TiMnRhGe (F-43m) by MS2 -> mean electron mass 3.55 m_e
ordered CdHf0.5Ti0.5O3 (R3), +3% strain applied along the [0001] axis by HSE06 hybrid DFT -> mean electron mass 0.69 m_e
RbTlSc2S4 (P-6m2) by DFT-LDA -> mean electron mass 0.75 m_e
MgWN2 (P63/mmc), +2% biaxial strain in the (0001) plane by DFT-LDA -> mean electron mass 0.44 m_e
C28H32ZnO9 (C2) by DFT-LDA -> mean electron mass 2.90 m_e
C12H16CdN2S8 (C2/m), -1.6% (010) biaxial strain by r2SCAN+D3(BJ) (remark: doubtful) -> mean electron mass 1.56 m_e
N-Nb2O5 by r2SCAN+rVV10 -> mean electron mass 0.68 m_e; vs experiment: Nb2O5 (α): electron mass 4 m_e (oxygen-deficient, n-type, Seebeck effect)
Al2OTe2 (Imm2) by DFT (PBEsol) -> mean electron mass 0.37 m_e